Calculated properties

With LDA, we obtain for SnGeO$_{3}$ (space group Cmcm, No. 63) (remark: doubtful: it includes the strain energy of another functional's geometry) a ΔE$_{f}$ of -1.67 eV atom⁻¹.
Calculations on ordered Hf$_{0.5}$Ti$_{0.5}$S$_{2}$ (space group Imma, No. 74) with LDA yield a ΔE$_{f}$ of -1.76 eV atom⁻¹.
With r²SCAN, we obtain for Fe$_{6}$Pt$_{3}$PdNi$_{2}$ (space group P4/mmm, No. 123) a ΔE$_{f}$ of -0.20 eV atom⁻¹.
Calculations on HfNb$_{2}$Zr$_{3}$GeSi$_{2}$ (space group Amm2, No. 38) with r2SCAN+rVV10 (remark: doubtful: it includes the strain energy of another functional's geometry) yield a ΔE$_{f}$ of -0.60 eV atom⁻¹.